Simulation summary

PBEsol (partly with r2SCAN force constants) + T-matrix and Boltzmann transport predicts that the point defect F_i in 4H-SiC (4H phase, 1 × 10^20 cm^-3 of defects with charge -1, ignoring scattering by free carriers, mean over crystal directions) (remark: the same calculation in r2SCAN missed its lab check on dopants that give free carriers; the defect's scattering is probably a little low; from a small supercell, whose images affect the defect strongly) has a κ_lat at 300 K with boundary scattering (L = 20 nm) of 27.1 W/mK, a κ_lat at 300 K with boundary scattering (L = 100 nm) of 66.1 W/mK and a κ_lat at 300 K with boundary scattering (L = 1000 nm) of 148 W/mK.